| crystal | system | method | remark | C_Q (e²qQ/h) of ¹⁷O [MHz] |
|---|---|---|---|---|
| low-density amorphous InGaZnO4 (5.24 g/cm³) | O atom (bonded to 3 In and 1 Ga; 3.14 Å from the defect) at an O vacancy (charge 0; the missing O was bonded to 2 Ga and 1 Zn; nearest metals Ga at 1.4 Å, Ga at 1.6 Å, Zn at 2.2 Å, Ga at 3.3 Å and In at 3.3 Å) | LAK on r2SCAN geometries | such values missed their lab check; a learned potential made the glass; the sign means little, as η is near 1 | 2.28 |